transition-state theory on RPBE//r2SCAN+rVV10 run on H-Ge(100) surface (2×1, 1 H on each dimer atom), etch step (*Ge)2(*GeH)Ge(OH) + HF(g) → (*Ge)(*GeH)GeF(OH) + *GeH (HF breaking the Ge-Ge back bond), 1.28 nm² cell (remark: r2SCAN+rVV10 missed its lab check on barriers) finished: log10 of the rate of crossing the barrier in s⁻¹ (from the gas at 1 Torr, per free site, 25 °C) = -21.3, log10 of the rate of crossing the barrier in s⁻¹ (from the gas at 1 Torr, per free site, 250 °C) = -11.2, log10 of the rate of crossing the barrier in s⁻¹ (from the gas at 1 Torr, per free site, 600 °C) = -5.7, log10 of the rate constant of crossing the barrier in s⁻¹ (from the adsorbed state, 25 °C) = -15.6, log10 of the rate constant of crossing the barrier in s⁻¹ (from the adsorbed state, 250 °C) = -3.7